Calculated properties

crystal, space group, case, theory, result
NiAgAl2, "C2/m, monoclinic", "(010) face, 4.3 Å thick", DFT (PBE), work function φ 4.37 eV
ordered In0.5Al0.5P0.5Sb0.5, "R3m, rhombohedral", "Sn substitutional on Sb, 1/7 substitution", mBJ, calculated widest band gap in the vicinity of the Fermi level 0.612 eV; calculated HOMO-LUMO energy gap ΔEHL 0.000 eV